{"compound": "Al substituting for Co at the coincidence interface of Si-terminated CoSi2(111) with Ti(0001)", "system": "substituting for Co 1.6 Å from the interface plane, one solute atom per 0.86 nm², matched at 7:12 surface cells, rotated by 10.9°, Ti strained by -2.2% and -2.2%", "method": "r²SCAN", "remark": "not checked against measurements; an idealized interface, with no sites tried inside the Ti; the partner has distorted; the host has moments that may be an artifact; the interface was relaxed in a higher electronic state", "E_seg vs. substitutional solute in bulk CoSi₂ (E_seg < 0: segregation favored) [eV]": -0.40}
{"compound": "single Cu atom on freestanding 1H-MoSe₂ monolayer with one Se vacancy in the top Se layer", "method": "r²SCAN+rVV10", "remark": "this method missed its lab check", "adsorption energy at the most stable site, relative to the isolated atom (positive = bound) [eV]": 3.43, "relative energy of the permeation transition state (reference: isolated atom) [eV]": -0.07, "energy relative to bulk Cu at its deepest site [eV]": 0.71, "E_TS for penetration vs. bulk Cu [eV]": 4.06, "lowest-energy-site energy with respect to an adatom on the pristine monolayer [eV]": -1.81, "energy relative to an adatom on the pristine sheet at the transition state for passing through [eV]": 1.55}
{"compound": "gas-phase ligand-exchange intermediate (reactants RhCl(PF₃)₂ + AlH(CH₃)₂, products RhH(PF₃)₂ + Al(CH₃)₂Cl)", "system": "on the singlet surface, new bonds made with the old ones still present", "method": "ωB97X-D3(BJ)", "Al-Cl bond distance (bond that forms during the reaction) [angstrom]": 2.25, "bond order (Mayer) of the Al–Cl bond formed on going from reactants to products": 0.65}
{"compound": "additional K atom in organosilicate glass (SiCOH) containing one CH3 group for every three Si", "system": "ε_F = E_g/2, referenced to the VBM", "method": "DD-PBE0 on r²SCAN geometries", "remark": "not checked against measurements; the glass is a bond-switching model", "energetically favored charge state [e]": 1}
{"compound": "initially bare GaAs(110), after adsorbing 11.8 Cl per nm²", "system": "1.35 nm² cell", "method": "r²SCAN+rVV10", "remark": "a rebuilt layer, which a real surface needn't reach; from a provisional projection", "average ICOHP of the intact Ga–As back bonds before surface modification (lifted surface Ga bonded to 2 added Cl) [eV]": -5.55, "avg. intact Ga-As back-bond ICOHP (after modification, lifted surface Ga bonded to 2 added Cl) [eV]": -5.35}
{"compound": "Ru", "space_group": "P63/mmc", "system": "(10-15) surface, outer planes as cut: Ru/Ru/Ru/Ru at depths of 0.0/0.7/0.8/1.5 Å", "method": "optB88-vdW//rev-vdW-DF2", "remark": "not checked against measurements", "specific surface energy [J m⁻²]": 3.15}
{"compound": "the reaction SiH4* + Cl* → SiH3* + HCl* on Si-terminated IrSi(011) (axes b < a < c)", "method": "harmonic transition-state theory on optB88-vdW//rev-vdW-DF2", "remark": "the same calculation in rev-vdW-DF2 missed its lab check on barriers", "log10 of the forward rate constant in site⁻¹ s⁻¹ at 200 °C and unit coverages": -2.1, "log10 of the forward rate constant in site⁻¹ s⁻¹ at 300 °C and unit coverages": 0.3, "log10 of the forward rate constant in site⁻¹ s⁻¹ at 400 °C and unit coverages": 2.0, "log10 k_b (s⁻¹ per site, unit coverages) at 300 °C": 1.6}
{"compound": "clean Si(111)-2×2 with adatoms", "system": "band of the antisymmetric deformation of BH3 bonded to Si (2 modes per cell) at the reacting site after the step B2H6(g) → BH3* + BH3(g) (at an adatom and the nearest rest atom (bare Si and bare Si)), lateral cell size 1.5 nm²", "method": "PBEsol", "remark": "not checked against measurements; the product may have lower forms; rough, from few k-points", "I_IR per cell (in-plane, x + y) [km/mol]": 73}
{"compound": "cubic Ir", "space_group": "Fm-3m", "system": "P on Ir's site at the intrinsic stacking fault on (111)", "method": "PBEsol on r²SCAN geometries", "remark": "not checked against measurements; a lower structure may be missing", "segregation energy at the site closest to the fault plane (negative = bound) [eV]": -0.330}
{"compound": "α-cristobalite SiO2(101) with 4.9 single silanols per nm²", "system": "band of the Si-O stretch of OH bonded to Hf and Si (mixed with the motion of the slab's own bonds; one mode per cell) at the reacting site after the step Hf-O-H* + SiH3(NiPr2) → Hf-O-SiH3* + HNiPr2 (earlier: HfCl4 binds at O-H and loses Cl as HCl, then H2O replaces the grafted group's Cl with OH, releasing HCl (three times)), 1.6 nm² cell", "method": "PBEsol", "remark": "not checked against measurements; the product may have lower forms; rough, from few k-points", "I_IR per cell (in-plane, x + y) [km/mol]": 260}
{"compound": "cubic Al", "space_group": "Fm-3m", "system": "cleavage through a sheet of Li on Al sites in the (111) plane, 3.63 Li atoms/nm² (1 per 4 primitive surface cells), charge-neutral supercell, cleaved between atomic layers 2.30 Å apart", "method": "r²SCAN", "traction at a rigid opening displacement of 0.25 Å [GPa]": 10.0, "traction at a rigid opening displacement of 0.45 Å [GPa]": 12.5, "traction at a rigid opening displacement of 0.49 Å [GPa]": 12.6, "traction at a rigid opening displacement of 0.65 Å [GPa]": 12.0, "traction at a rigid opening displacement of 0.9 Å [GPa]": 9.84, "traction at a rigid opening displacement of 1.4 Å [GPa]": 5.60}
{"compound": "bare α-Al2O3(0001)", "system": "ordered monolayer of the phosphonic acid C6H7O3P (R-PO(OH)2 → RPO3H* + H*, R = phenyl, H* on a surface anion), 3.41 molecules per nm², 2 per cell", "method": "optB88-vdW on rev-vdW-DF2 geometries", "remark": "this kind of calculation missed its lab check; such changes were mostly too negative; protons moved, so the layer isn't quite the equation's product; includes a rearrangement of the surface", "Φ_coated − Φ_uncoated (step in E_vac at zero band bending) [eV]": -0.70}
{"compound": "amorphous InZnO_x (In/Zn = 1/3)", "system": "O atom (bonded to 2 In and 2 Zn; 3.12 Å from the defect) at an O vacancy holding one H (charge +1; as H on metal; the missing O was bonded to 1 In and 3 Zn; nearest metals In at 1.9 Å, Zn at 2.0 Å, Zn at 2.0 Å, Zn at 2.3 Å and Zn at 3.4 Å)", "method": "r²SCAN", "remark": "not checked against measurements; a learned potential made the glass; includes a lasting rearrangement of the glass; without the cell's charged background, about 0.2 eV higher per unit of positive charge; with the core hole its sign may differ", "initial-state O 1s binding energy relative to the average for oxygen in the defect-free film [eV]": -0.12, "change in the atom's initial-state O 1s binding energy on introducing the defect [eV]": -0.09}
{"compound": "NbB2", "space_group": "P6/mmm", "system": "Ru migration by the vacancy mechanism, on Nb's site, paired with a vacancy of Nb", "method": "PBEsol on r²SCAN geometries", "remark": "not checked against measurements", "impurity–vacancy binding energy (positive if attractive) [eV]": -0.01}
{"compound": "MoO(NH₂) adsorbed on the Mo/N-terminated (001) surface of β-Mo₂N", "method": "optB88-vdW//rev-vdW-DF2", "remark": "the same calculation in rev-vdW-DF2 missed its lab check", "formation energy ΔE_f with respect to solid molybdenum and gaseous NH₃, H₂O and H₂ [eV]": -2.04}
{"compound": "the gas-phase oxidative addition Mo(CO)5 + SiH4 → MoH(SiH3)(CO)5", "method": "ωB97X-D3(BJ)", "entropy change at 298 K and 1 bar from the separated reactants to the singlet activated complex of step 2 of 2 [J/(mol K)]": -141.8, "ZPE contribution to ΔH‡ referenced to infinitely separated reactants (singlet channel, step 2 of 2) [kJ mol⁻¹]": 2.5}